DFT results

1. Be-Zr co-doped wurtzite AlN with 12.5% Be and 12.5% Zr on the cation sites, stress-free, one quasi-random Al36Be6Zr6N48 cell, uniform polarization reversal through the layered hexagonal structure: r²SCAN+rVV10 (remark: this method missed its lab check; real films switch at far lower fields) forward intrinsic coercive field (maximum-slope estimate from the switching path) 21.0 MV/cm, intrinsic coercive field from max. dE/dP along the path, backward switching 21.1 MV/cm
2. Pca2₁ HfO2 with 12.5% Ce on the cation sites, (001) film at -2% biaxial strain, one quasi-random Hf28Ce4O64 cell, uniform polarization reversal through the tetragonal structure: r2SCAN (remark: the same calculation in r2SCAN+rVV10 missed its lab check; real films switch at far lower fields) forward intrinsic coercive field (maximum-slope estimate from the switching path) 14.7 MV/cm, intrinsic coercive field from max. dE/dP along the path, backward switching 14.0 MV/cm